{"formula": "Y₂Fe₂In", "sg": "Cmmm", "case": "+1.6% biaxial strain in the (010) plane", "xc": "HSE06 hybrid DFT", "volume [Å³ per atom]": 21.0}
{"formula": "ZrSnSSe₃", "case": "two-dimensional structure", "xc": "HSE06 hybrid DFT", "calculated smallest direct gap [eV]": 1.268}
{"formula": "Cu₅WSi₄", "sg": "P4/mmm", "xc": "r2SCAN+rVV10", "remark": "doubtful", "density of states within about 0.2 eV of the Fermi level [states/eV per atom]": 0.431}
{"formula": "tellurium", "sg": "R-3", "case": "at 1.5 GPa", "xc": "EV93", "mean electron mass [electron masses]": 0.14, "measured": "Te (P3121) at ambient pressure: electron mass = 0.08 m_e"}
{"formula": "Cr3Cu", "sg": "P63/mmc", "xc": "PET-OMat-S (machine-learned potential)", "energy of formation [eV per atom]": 0.26}
{"formula": "Ca₂CoNi₃P₄", "sg": "P-4m2", "xc": "r2SCAN meta-GGA", "net moment [μB per atom]": 0.16}
{"formula": "Ba₃CoV₂O₉", "sg": "P-3m1", "xc": "DFT (PBEsol)", "volume [Å³ per atom]": 12.1}
{"formula": "GeSc₂Te₄", "sg": "I-4m2", "xc": "optB88-vdW", "remark": "doubtful: the gap is so narrow that the bands may be inverted", "mean electron mass [electron masses]": 0.40}